Relaxed structures from a DFT study of Mg on Si's site at the C core of the 90° Shockley partial in SiC (F-43m)

They can include metastable forms and reference structures, such as a clean host or a free molecule. Learned potentials proposed many of the starting structures, and made any amorphous part.

The defect in the dipole's cell (C288MgSi287, charge -2), relaxed in r2SCAN:
576
Lattice="15.0888 -15.1411 0.0158 16.9147 15.1411 -0.0209 0 0 12.3218" pbc="T T T"
C 8.447 -7.864 0.011
Si 15.609 -7.254 0.006
C 15.642 -5.364 0.006
C 20.925 -5.389 0.009
Si 22.701 -4.779 0.026
Si 6.599 -4.691 0.009
Si 17.431 -4.735 0.006
C 22.751 -2.912 0.029
C 27.834 -2.911 0.004
C 6.523 -2.8 0.004
C 17.529 -2.85 0.002
Si 2.872 -2.195 0.009
Si 14.032 -2.196 0.004
Si 19.335 -2.225 0.001
C 2.616 -0.307 0.03
C 14.289 -0.314 0.005
Si 0.809 0.322 0.002
Si 6.05 0.362 0.015
C 16.281 2.21 0.001
C 27.281 2.174 -0.002
Si 18.092 2.835 0.001
Si 12.827 2.898 0.001
C 18.158 4.73 0.003
C 23.555 4.711 0.01
C 12.869 4.763 0.006
Si 19.96 5.347 0.008
Si 25.36 5.345 0.001
Si 14.633 5.378 0.004
C 9.34 7.239 -0.001
C 14.637 7.254 0.006
C 19.97 7.252 0.002
Si 11.103 7.859 0.021
Si 16.402 7.887 0
Si 21.758 7.89 0.004
C 11.076 9.717 0.049
C 16.363 9.774 -0.005
C 21.73 9.794 -0.006
Si 12.818 10.364 0.004
Si 18.126 10.409 -0.009
C 18.03 12.298 -0.017
Si 10.913 0.501 0.139
Si 23.596 2.765 0.082
Si 24.526 -2.288 0.169
C 25.128 -0.56 0.458
Si 8.813 0.506 1.165
C 26.588 -0.489 1.296
C 9.408 -2.727 1.448
C 13.055 -12.931 1.542
Si 14.812 -12.296 1.547
C 14.741 -10.405 1.546
C 20.032 -10.37 1.53
Si 11.144 -9.779 1.547
Si 16.505 -9.773 1.546
C 11.143 -7.864 1.544
C 16.489 -7.889 1.545
C 21.776 -7.886 1.539
Si 18.259 -7.256 1.545
Si 12.935 -7.244 1.546
C 18.282 -5.382 1.546
C 7.55 -5.288 1.545
C 12.968 -5.344 1.547
Si 20.057 -4.764 1.549
Si 9.367 -4.656 1.506
Si 14.772 -4.727 1.547
C 20.123 -2.904 1.545
C 14.874 -2.836 1.549
Si 16.694 -2.205 1.542
Si 11.337 -2.149 1.527
C 22.052 -0.471 1.514
C 16.928 -0.321 1.53
Si 18.769 0.298 1.506
Si 30.165 0.314 1.506
C 3.262 2.228 1.531
C 13.649 2.219 1.542
C 18.97 2.192 1.532
C 8.45 2.319 1.466
Si 15.431 2.847 1.543
Si 20.824 2.785 1.538
Si 26.271 2.782 1.544
Si 4.983 2.904 1.515
Si 10.202 2.947 1.525
C 15.498 4.735 1.543
C 20.856 4.705 1.543
C 26.282 4.723 1.532
C 10.221 4.794 1.539
Si 6.698 5.402 1.508
Si 11.991 5.382 1.544
Si 17.281 5.364 1.542
C 17.293 7.258 1.54
C 22.67 7.262 1.546
Si 13.747 7.876 1.546
Si 19.074 7.888 1.539
C 13.712 9.75 1.546
C 19.041 9.787 1.534
Si 15.458 10.398 1.534
Si 20.82 10.432 1.533
C 15.368 12.282 1.52
Si 17.103 12.931 1.52
C 16.886 14.822 1.516
Si 23.547 -7.289 1.552
Si 7.547 -7.224 1.556
C 23.538 -5.448 1.564
Si 25.28 -4.814 1.63
C 3.824 -2.811 1.553
Si 21.898 -2.278 1.559
Si 26.939 -2.315 1.55
Si 5.608 -2.143 1.566
C 5.337 -0.256 1.612
C 11.754 -0.298 1.59
Si 3.48 0.343 1.562
Si 13.5 0.328 1.56
C 24.482 2.295 1.628
Si 22.667 5.33 1.562
C 11.99 7.241 1.555
C 25.239 -2.978 1.735
Mg 24.011 0.232 1.974
C 9.091 -0.275 2.893
Si 27.366 0.276 2.949
Si 8.599 -2.101 3.021
C 29.268 -0.332 3.006
Si 21.353 0.229 3.018
Si 7.579 2.948 3.014
C 7.581 4.799 3.043
Si 14.453 12.921 3.049
C 15.717 -12.926 3.086
Si 17.464 -12.287 3.09
C 12.057 -10.413 3.085
C 17.396 -10.405 3.086
Si 13.835 -9.781 3.086
Si 19.15 -9.763 3.081
C 8.446 -7.868 3.095
C 13.825 -7.884 3.085
C 19.13 -7.895 3.084
Si 15.607 -7.257 3.085
Si 20.894 -7.278 3.082
Si 10.239 -7.223 3.081
C 15.641 -5.368 3.086
C 20.895 -5.43 3.09
C 10.257 -5.294 3.07
Si 22.662 -4.845 3.098
Si 12.08 -4.7 3.086
Si 17.428 -4.739 3.085
Si 6.651 -4.634 3.091
C 22.641 -3.035 3.106
C 17.521 -2.855 3.085
C 27.844 -2.903 3.094
C 12.161 -2.802 3.097
C 6.645 -2.665 3.09
Si 2.864 -2.198 3.086
Si 14.022 -2.191 3.092
Si 19.318 -2.232 3.081
C 2.624 -0.306 3.084
C 14.291 -0.308 3.113
C 19.521 -0.346 3.077
Si 0.82 0.323 3.066
Si 10.864 0.348 3.092
Si 16.104 0.32 3.088
C 21.69 2.143 3.091
C 11.016 2.237 3.06
C 16.288 2.209 3.08
C 27.25 2.181 3.06
C 5.824 2.351 3.067
Si 18.099 2.832 3.074
Si 23.583 2.767 3.145
Si 29.028 2.822 3.057
Si 12.793 2.854 3.077
C 12.848 4.734 3.083
C 18.164 4.731 3.079
C 23.55 4.71 3.134
Si 19.967 5.349 3.081
Si 25.359 5.34 3.077
Si 9.344 5.4 3.074
Si 14.622 5.362 3.082
C 9.339 7.248 3.083
C 14.63 7.244 3.084
C 19.98 7.263 3.079
Si 11.107 7.849 3.099
Si 16.397 7.882 3.08
Si 21.774 7.906 3.083
C 11.09 9.693 3.124
C 16.359 9.77 3.074
C 21.762 9.834 3.073
Si 12.82 10.363 3.09
Si 18.122 10.406 3.071
C 18.025 12.295 3.061
Si 6.014 0.501 3.214
Si 24.308 -2.331 3.328
C 23.749 -0.663 4.063
Si 8.106 0.511 4.25
C 22.223 -0.523 4.483
C 26.708 -0.387 4.543
C 8.439 2.32 4.549
C 13.042 -12.936 4.617
Si 14.807 -12.302 4.624
C 14.737 -10.41 4.627
C 20.031 -10.367 4.63
Si 11.148 -9.781 4.624
Si 16.503 -9.776 4.626
C 11.14 -7.869 4.621
C 16.487 -7.891 4.626
C 21.778 -7.887 4.623
Si 18.257 -7.259 4.624
Si 23.548 -7.284 4.639
Si 7.543 -7.228 4.634
Si 12.934 -7.248 4.624
C 12.969 -5.351 4.622
C 18.278 -5.386 4.627
C 23.545 -5.438 4.648
C 7.548 -5.294 4.632
Si 20.053 -4.775 4.627
Si 9.363 -4.66 4.622
Si 14.772 -4.731 4.625
C 20.107 -2.914 4.632
C 3.806 -2.83 4.62
C 14.877 -2.843 4.627
C 9.4 -2.731 4.619
Si 21.876 -2.34 4.632
Si 26.95 -2.279 4.624
Si 16.692 -2.207 4.625
Si 5.573 -2.144 4.626
C 16.923 -0.322 4.629
Si 3.419 0.335 4.643
Si 13.435 0.339 4.649
Si 18.734 0.306 4.61
Si 30.146 0.31 4.56
C 3.256 2.228 4.62
C 13.637 2.22 4.622
C 18.956 2.199 4.619
Si 15.428 2.844 4.618
Si 20.8 2.801 4.613
Si 26.337 2.803 4.63
Si 4.979 2.909 4.619
Si 10.196 2.901 4.598
C 15.496 4.733 4.622
C 20.846 4.715 4.627
C 26.282 4.717 4.617
C 10.217 4.765 4.609
Si 22.652 5.345 4.646
Si 6.7 5.399 4.594
Si 11.986 5.37 4.626
Si 17.281 5.361 4.619
C 11.988 7.233 4.637
C 17.291 7.254 4.619
C 22.663 7.27 4.632
Si 13.747 7.869 4.626
Si 19.072 7.883 4.618
C 13.715 9.741 4.625
C 19.037 9.779 4.611
Si 15.458 10.398 4.612
Si 20.814 10.422 4.611
C 15.368 12.286 4.596
Si 17.105 12.932 4.597
C 16.889 14.825 4.579
Si 25.306 -4.837 4.684
C 25.295 -3.009 4.742
Si 11.293 -2.152 4.652
C 5.163 -0.282 4.68
C 11.571 -0.268 4.695
C 24.565 2.143 4.741
Si 24.958 0.24 5.016
C 7.824 -0.283 5.96
C 10.269 -5.325 6.15
Si 8.317 -2.136 6.092
C 19.602 -0.344 6.123
C 29.363 -0.339 6.116
Si 21.476 0.237 6.068
Si 27.558 0.257 6.073
C 21.687 2.147 6.145
C 5.875 2.256 6.143
Si 29.042 2.826 6.149
Si 7.589 2.934 6.102
C 7.581 4.787 6.129
Si 9.346 5.386 6.149
C 18.031 12.298 6.142
Si 14.466 12.908 6.138
C 15.713 -12.926 6.166
Si 17.459 -12.285 6.17
C 12.055 -10.413 6.167
C 17.397 -10.399 6.167
Si 13.835 -9.779 6.168
Si 19.149 -9.743 6.163
C 8.442 -7.877 6.175
C 13.822 -7.883 6.166
C 19.138 -7.873 6.165
Si 15.607 -7.256 6.167
Si 20.909 -7.255 6.163
Si 10.239 -7.24 6.162
C 15.64 -5.366 6.168
C 20.928 -5.387 6.169
Si 22.705 -4.784 6.186
Si 6.598 -4.692 6.17
Si 12.087 -4.715 6.162
Si 17.429 -4.736 6.166
C 17.525 -2.85 6.169
C 22.753 -2.909 6.192
C 27.846 -2.917 6.166
C 6.522 -2.8 6.165
C 12.19 -2.823 6.162
Si 2.872 -2.195 6.168
Si 14.03 -2.198 6.166
Si 19.326 -2.227 6.161
C 2.618 -0.308 6.189
C 14.286 -0.315 6.168
Si 0.812 0.321 6.158
Si 16.088 0.32 6.157
Si 6.05 0.362 6.176
C 16.28 2.21 6.161
C 27.272 2.157 6.16
C 11.072 2.345 6.154
Si 23.545 2.748 6.219
Si 18.09 2.837 6.156
Si 12.827 2.898 6.161
C 18.156 4.731 6.162
C 23.548 4.685 6.187
C 12.869 4.762 6.166
Si 19.957 5.347 6.164
Si 25.35 5.328 6.159
Si 14.633 5.377 6.163
C 9.342 7.236 6.16
C 14.637 7.254 6.165
C 19.968 7.251 6.162
Si 11.106 7.849 6.183
Si 16.402 7.887 6.159
Si 21.756 7.89 6.166
C 11.084 9.703 6.211
C 16.363 9.774 6.154
C 21.729 9.794 6.156
Si 12.824 10.357 6.165
Si 18.126 10.408 6.151
Si 24.522 -2.291 6.299
Si 10.912 0.501 6.299
C 25.106 -0.482 6.824
Si 8.813 0.506 7.326
C 26.621 -0.488 7.497
C 9.406 -2.73 7.609
C 8.449 2.318 7.627
C 13.06 -12.933 7.7
Si 14.816 -12.295 7.706
C 14.741 -10.405 7.707
C 20.033 -10.369 7.691
Si 11.13 -9.805 7.709
Si 16.507 -9.771 7.707
C 11.13 -7.884 7.705
C 16.492 -7.885 7.706
C 21.778 -7.885 7.7
Si 12.928 -7.254 7.708
Si 18.263 -7.25 7.705
Si 23.549 -7.292 7.713
Si 7.544 -7.23 7.717
C 12.963 -5.351 7.708
C 18.291 -5.371 7.706
C 23.543 -5.45 7.722
C 7.548 -5.293 7.706
Si 20.07 -4.754 7.708
Si 9.365 -4.659 7.668
Si 14.77 -4.73 7.709
C 20.146 -2.873 7.705
C 3.823 -2.81 7.713
C 14.872 -2.838 7.712
Si 21.929 -2.276 7.719
Si 26.963 -2.33 7.718
Si 11.335 -2.15 7.688
Si 16.692 -2.205 7.706
Si 5.607 -2.143 7.727
C 22.169 -0.387 7.663
C 16.923 -0.32 7.696
Si 3.48 0.344 7.721
Si 13.496 0.328 7.722
Si 18.753 0.307 7.671
Si 30.181 0.312 7.66
C 3.263 2.229 7.692
C 13.648 2.219 7.703
C 18.96 2.197 7.695
Si 26.269 2.723 7.707
Si 15.43 2.849 7.703
Si 20.803 2.796 7.699
Si 4.984 2.904 7.676
Si 10.202 2.946 7.686
C 15.497 4.736 7.704
C 20.849 4.707 7.705
C 26.245 4.67 7.695
C 10.222 4.792 7.7
Si 22.658 5.326 7.726
Si 6.699 5.402 7.669
Si 11.993 5.379 7.706
Si 17.28 5.365 7.703
C 11.992 7.236 7.718
C 17.291 7.258 7.701
C 22.667 7.257 7.708
Si 13.749 7.873 7.707
Si 19.073 7.888 7.7
C 13.715 9.747 7.708
C 19.04 9.787 7.695
Si 15.461 10.396 7.695
Si 20.818 10.433 7.694
C 15.373 12.28 7.68
Si 17.108 12.93 7.68
C 16.896 14.822 7.671
Si 25.292 -4.829 7.782
C 5.337 -0.256 7.772
C 11.751 -0.299 7.751
C 24.383 2.114 7.816
C 25.259 -2.989 7.86
Si 23.923 0.228 8.051
C 9.089 -0.275 9.053
Si 27.435 0.27 9.107
C 15.719 -12.926 9.245
C 12.056 -10.416 9.245
C 17.398 -10.402 9.246
Si 13.836 -9.781 9.246
Si 19.152 -9.76 9.242
C 13.825 -7.884 9.246
C 19.133 -7.89 9.244
Si 15.609 -7.255 9.246
Si 20.898 -7.273 9.243
Si 10.235 -7.23 9.243
C 15.645 -5.366 9.246
C 20.903 -5.42 9.248
C 10.255 -5.299 9.23
Si 12.078 -4.703 9.248
Si 17.433 -4.735 9.246
C 17.532 -2.849 9.245
Si 2.864 -2.197 9.247
Si 19.329 -2.225 9.245
Si 8.598 -2.102 9.181
C 2.626 -0.306 9.245
C 19.544 -0.338 9.224
C 29.307 -0.334 9.161
Si 0.824 0.323 9.226
Si 21.351 0.26 9.2
C 11.016 2.237 9.222
C 16.286 2.211 9.242
C 27.257 2.172 9.214
C 5.824 2.351 9.228
Si 18.095 2.837 9.241
Si 29.036 2.822 9.215
Si 7.579 2.948 9.175
Si 12.792 2.854 9.239
C 12.849 4.733 9.246
C 18.162 4.734 9.241
C 7.582 4.799 9.204
Si 25.353 5.328 9.245
Si 9.345 5.4 9.235
Si 14.622 5.362 9.245
Si 19.964 5.351 9.247
C 9.34 7.248 9.244
C 14.63 7.243 9.247
C 19.978 7.263 9.24
Si 16.397 7.882 9.242
Si 21.772 7.908 9.243
C 16.36 9.769 9.237
C 21.76 9.835 9.233
Si 18.122 10.406 9.233
C 18.025 12.296 9.223
Si 14.463 12.918 9.213
Si 17.466 -12.286 9.251
C 8.443 -7.878 9.254
Si 22.672 -4.845 9.256
Si 6.65 -4.634 9.252
C 22.673 -3.024 9.254
C 27.851 -2.907 9.262
C 12.159 -2.804 9.258
C 6.644 -2.665 9.25
Si 14.02 -2.191 9.254
C 14.287 -0.308 9.274
Si 10.862 0.347 9.253
Si 16.097 0.322 9.251
C 21.664 2.154 9.263
C 23.548 4.689 9.286
Si 11.109 7.848 9.261
C 11.092 9.693 9.285
Si 12.824 10.361 9.254
Si 24.359 -2.353 9.423
Si 6.013 0.501 9.375
Si 23.545 2.756 9.352
C 23.852 -0.517 9.89
Si 8.105 0.511 10.411
C 22.31 -0.508 10.583
C 26.777 -0.369 10.668
Si 30.159 0.311 10.725
C 8.439 2.32 10.71
C 16.897 14.825 10.741
C 13.046 -12.934 10.776
Si 14.81 -12.3 10.784
C 14.739 -10.407 10.786
C 20.031 -10.366 10.791
Si 11.151 -9.778 10.787
Si 16.506 -9.774 10.787
C 11.142 -7.866 10.781
C 16.49 -7.888 10.786
C 21.778 -7.885 10.783
Si 18.261 -7.254 10.785
Si 23.548 -7.283 10.8
Si 7.544 -7.226 10.794
Si 12.936 -7.246 10.785
C 18.286 -5.378 10.787
C 23.543 -5.437 10.807
C 7.548 -5.293 10.79
C 12.97 -5.349 10.782
Si 20.064 -4.766 10.789
Si 25.299 -4.825 10.839
Si 9.363 -4.659 10.782
Si 14.774 -4.729 10.786
C 20.134 -2.897 10.787
C 3.806 -2.83 10.782
C 14.88 -2.841 10.786
C 9.399 -2.731 10.779
Si 21.914 -2.332 10.786
Si 26.943 -2.262 10.789
Si 11.292 -2.152 10.812
Si 16.696 -2.205 10.785
Si 5.573 -2.143 10.787
C 5.163 -0.281 10.841
C 16.927 -0.32 10.781
Si 3.417 0.335 10.805
Si 13.434 0.34 10.811
Si 18.74 0.309 10.771
C 3.255 2.229 10.781
C 13.637 2.221 10.784
C 18.955 2.202 10.783
Si 15.428 2.845 10.782
Si 20.797 2.804 10.799
Si 26.344 2.805 10.792
Si 4.979 2.909 10.78
Si 10.196 2.902 10.76
C 15.495 4.734 10.784
C 20.846 4.717 10.79
C 26.286 4.72 10.777
C 10.217 4.766 10.771
Si 22.654 5.348 10.808
Si 6.7 5.4 10.755
Si 11.986 5.372 10.788
Si 17.28 5.362 10.783
C 11.987 7.235 10.8
C 17.291 7.254 10.781
C 22.663 7.271 10.785
Si 13.747 7.87 10.789
Si 19.072 7.883 10.781
C 13.715 9.742 10.789
C 19.037 9.78 10.773
Si 15.458 10.398 10.776
Si 20.813 10.423 10.772
C 15.369 12.287 10.762
Si 17.107 12.932 10.761
C 25.271 -2.993 10.888
C 11.571 -0.268 10.856
C 24.572 2.147 10.885
Si 25.019 0.242 11.105
C 7.824 -0.282 12.121
Si 27.563 0.268 12.23
C 15.711 -12.926 12.328
Si 17.458 -12.285 12.331
C 12.063 -10.405 12.327
C 17.397 -10.399 12.328
Si 13.839 -9.776 12.328
Si 19.149 -9.743 12.323
C 13.826 -7.879 12.327
C 19.137 -7.874 12.325
Si 20.908 -7.254 12.324
Si 10.244 -7.231 12.323
C 10.272 -5.319 12.31
Si 12.09 -4.711 12.323
C 12.192 -2.82 12.322
Si 8.318 -2.135 12.253
C 19.61 -0.344 12.26
C 29.37 -0.333 12.278
Si 21.534 0.23 12.264
Si 16.094 0.32 12.317
C 21.717 2.147 12.312
C 5.875 2.256 12.304
C 11.072 2.346 12.315
Si 29.043 2.833 12.308
Si 7.589 2.935 12.263
C 7.58 4.788 12.289
Si 9.346 5.389 12.31
Si 14.458 12.914 12.301
